gaseous WCl4, name: tungsten tetrachloride
functional: G0W0@ωB97X-D3(BJ)//ωB97X-D3(BJ)
remark: not checked against measurements
binding energy of occupied level 1 (counted from the highest, with levels of like energy grouped): 8.5 eV
binding energy of occupied level 2 (counted from the highest, with levels of like energy grouped): 12.0 eV
binding energy of occupied level 3 (counted from the highest, with levels of like energy grouped): 12.3 eV
binding energy of occupied level 4 (counted from the highest, with levels of like energy grouped): 12.9 eV
binding energy of occupied level 5 (counted from the highest, with levels of like energy grouped): 13.3 eV
binding energy of occupied level 6 (counted from the highest, with levels of like energy grouped): 14.0 eV